Computed values

iron platinum (FePt) (C2/m)
functional: PBEsol
lattice constant a: 8.879 Å
lattice constant b: 2.708 Å
lattice constant c: 4.608 Å
density: 15.40 g/cm³
mean distance to the nearest neighbour: 2.599 Å
β of the conventional cell: 102.4 °
observed: FePt (tetraferroplatinum, tetragonal, P4/mmm): density = 15.16 g/cm³

Sc4RhPdGa2 (R-3m), Nb substituting for Sc (next to 4 Ga, 3 Pd and 1 Rh), 1 in 16
functional: HSE06
density of states within about 0.4 eV of the Fermi level: 0.422 states/eV per atom

NiAs-type PtSn (P63/mmc), In_Sn, 1 of 16 replaced
functional: r²SCAN
density of states within about 0.4 eV of the Fermi level: 0.358 states/eV per atom

Cd4HgZn3Se8 (P3m1), Sb_Se (site 4 of 8), 1 of 24 replaced
functional: r2SCAN+D3(BJ)-ATM
remark: doubtful: the moment doesn't fit the electron count, so bands are partly filled on this k-mesh
net spin moment of the cell: 0.538 μB
largest spin moment on one atom: 0.134 μB

Sr2Sc2Bi2S (100) surface (I4/mmm), 12.2-Å-thick slab
functional: r²SCAN
surface energy: 0.63 J/m2

palladium silicide (Pd2Si) (P31m), Sn_Si (site 2 of 2), 1 of 9 replaced
functional: HSE06
substitution energy: 0.36 eV

perovskite strontium ferrate(IV), B_O, 1 of 24 replaced
functional: PBEsol
remark: doubtful
substitution energy: 0.48 eV

PtNi3 (R-3m), (11-20) surface, 3.9 Å film
functional: HSE06
computed band gap: 0.00 eV

BaZnSn (P63/mmc), Al_Zn, 1 of 8 replaced
functional: r²SCAN
substitution energy: 0.20 eV

TaIrAl (10-10) surface (P-62m), 6.4-Å-thick slab
functional: r²SCAN
density of states within about 0.2 eV of the Fermi level: 0.762 states/eV per atom

Yb2Ni4As3P (Amm2)
functional: r²SCAN
shear modulus (Hill average): 52.70 GPa
Young's modulus (Hill average): 136.9 GPa
energy of mixing from YbNi2P2 and YbNi2As2 in the I4/mmm structure: 1.845 meV/atom
Poisson's ratio (Hill average): 0.299
longitudinal speed of sound in a polycrystal: 4.507 km/s
transverse speed of sound in a polycrystal: 2.414 km/s

Zr10Si7 (P-31m), Ga_Si (6-fold site), 1 of 21 replaced
functional: MACE-MPA-0 (machine-learned potential)
substitution energy: 0.85 eV

Y5InGa2 (I4/mcm), neutral O_i, 32 atoms per supercell, pure elements as reference
functional: r2SCAN+D3(BJ)-ATM
formation energy: -6.63 eV

ZrRu2SiGe (I4mm)
functional: PBEsol
bulk modulus: 192 GPa

Ti2Ni2Sn (100) surface (P42/mnm), 10.1-Å-thick slab
functional: HSE06
computed band gap: 0.00 eV

Rb2AgAuH6 (I4/mmm), neutral V_Ag, 40 atoms per supercell
functional: r²SCAN
net spin moment of the cell: 1 μB
largest spin moment on one atom: 0.142 μB